8H-ZnS | HSE | calculated band gap: 3.40 eV; vs experiment: band gap = 3.83 eV (8H)
Mg4BeSe2Te3 (Imm2) | TASK | calculated band gap: 3.72 eV
Ga3SbAs2 (I-4m2, #119) | r2SCANh | calculated band gap: 0.93 eV
Cs2FBr (R-3m) | GW (G₀W₀@r2SCAN) | calculated band gap: 7.14 eV
AlBAs2 (P-4m2, #115), (001)-plane biaxial strain: +1%, cell clamped out of plane | HSE | calculated band gap: 1.42 eV
BaSbSi (P-6m2, #187) | sX-LDA | calculated band gap: 0.00 eV
MgTaPd6 (P4/mmm) | LAK | calculated band gap: 0.00 eV
PdPtSi4 (P4/mmm, #123) | HSE | calculated band gap: 0.00 eV
AgYS2 (P3m1, #156) | LDA | calculated band gap: 1.96 eV
RbCdP (P-6m2), on the lattice of CsCdP | HSE03 | calculated band gap: 0.45 eV
FrNa2I2Br (Cm) | r²SCAN | calculated band gap: 3.73 eV
InSc4GeC2 (P-6m2, #187) | r2SCAN+SOC | calculated band gap: 0.00 eV